Calculated properties

Heusler GaCo<sub>2</sub>Mn in #225 by WC -> net magnetization 1.02 Bohr magnetons per atom [measured: saturation moment per atom = 1.01 μB (cubic Heusler)]
RuCo in #65, at p = 6 GPa by DFT (PBE) -> net magnetization 1.07 Bohr magnetons per atom
Sn<sub>3</sub>Au<sub>8</sub>GdSr<sub>2</sub> in #58 by PBE+U -> net magnetization 0.52 Bohr magnetons per atom
Co2PtPd in Cmmm by DFT-LDA -> net magnetization 1.09 Bohr magnetons per atom